Calculated properties

* TiAlN2 in I41/amd, interstitial C, C takes a site of N and pushes that atom out, under 1 bar each of CH4 and H2, if no compound forms: RPBE on rescaled r2SCAN geometries (remark: not checked against measurements) base-10 logarithm of the solid solubility of carbon at 100 °C in atoms per matrix atom -68.8, base-10 logarithm of the solid solubility of carbon at 400 °C in atoms per matrix atom -35.9, base-10 logarithm of the solid solubility of carbon at 800 °C in atoms per matrix atom -20.4
* TiB2 in P6/mmm, No. 191, carbon at an interstitial site (C_{i}), CH4/H2 atmosphere at 1 bar per gas, in the absence of compound formation: RPBE on rescaled r2SCAN geometries (remark: not checked against measurements) base-10 logarithm of the solid solubility of carbon at 100 °C in atoms per matrix atom -89.1, base-10 logarithm of the solid solubility of carbon at 400 °C in atoms per matrix atom -46.8, base-10 logarithm of the solid solubility of carbon at 800 °C in atoms per matrix atom -27.0
* Ta2N in P-31m, No. 162, carbon at an interstitial site (C_{i}), kick-out configuration with C on the N site, in equilibrium with 1 bar CH4 and 1 bar H2, provided no compound precipitates: PBEsol on rescaled r2SCAN geometries (remark: not checked against measurements; the lowest interstitial has a host atom off its site, which may take a high barrier to reach; in the undisturbed crystal it would dissolve less, bind to vacancies more strongly and perhaps move faster; beyond the dilute limit, so only a formal value) base-10 logarithm of the solid solubility of carbon at 400 °C in atoms per matrix atom 0.7, base-10 logarithm of the solid solubility of carbon at 800 °C in atoms per matrix atom 2.6